[DFT-PBEsol] VMoO5 in P4/n, Gd at the Mo position, 1 in 4: length of lattice vector a = 6.657 angstrom, c-axis lattice parameter = 4.351 angstrom, doped-site bond distance d_avg, averaged over the 4 nearest neighbours = 2.151 angstrom, change in cell volume per atom = 0.528 %
[DFT-PBEsol] Mn2Co3Ga in P-3m1, Ge at the Ga position, 1 in 6: length of lattice vector a = 3.978 angstrom, c-axis lattice parameter = 9.767 angstrom, doped-site bond distance d_avg, averaged over the 8 nearest neighbours = 2.425 angstrom, change in cell volume per atom = 0.160 %
[DFT-r2SCAN] β-Cu3V2O8, S at the O position (site 1 of 4), 1 in 16 (remark: not the ground state): length of lattice vector a = 6.278 angstrom, lattice constant b = 8.206 angstrom, c-axis lattice parameter = 6.467 angstrom, doped-site bond distance d_avg, averaged over the 3 nearest neighbours = 2.197 angstrom, change in cell volume per atom = 4.695 %
[DFT-r2SCAN] In5Ga2AsSb6 in Cm, Ge at the Ga position (next to 1 As and 3 Sb), 1 in 6: length of lattice vector a = 7.840 angstrom, lattice constant b = 4.528 angstrom, c-axis lattice parameter = 25.86 angstrom, doped-site bond distance d_avg, averaged over the 4 nearest neighbours = 2.701 angstrom, change in cell volume per atom = 0.541 %